GGA-PBEsol predicts that a neutral Ti monovacancy in TiVC₂ in P4/mmm (32-atom cell) has a density of states within about 0.4 eV of the Fermi energy of 0.384 states/eV per atom.
PBE+U predicts that a (100)-oriented rutile vanadium(IV) oxide surface in P4₂/mnm (6.9 Å film) (remark: doubtful) has an electron work function of 5.52 eV. Experiment gives VO2 (P21/c) a work function of 4.81 eV.